{"compound": "oxygen loss from adsorbed HCOOH (HCOOH* → CHOH* + O*) on the Rh(111) slab carrying 1.9 preadsorbed C5H4Me groups per nm²", "system": "surface cell area 1.57 nm²", "method": "r2SCAN+rVV10//rev-vdW-DF2", "remark": "the same calculation in rev-vdW-DF2 missed its lab check on clean surfaces' barriers; the slab's lower magnetic state isn't used; the clean surface's cell may differ in width", "difference in gas-referenced transition-state energy between the covered and clean surfaces (covered − clean) [eV]": 0.03}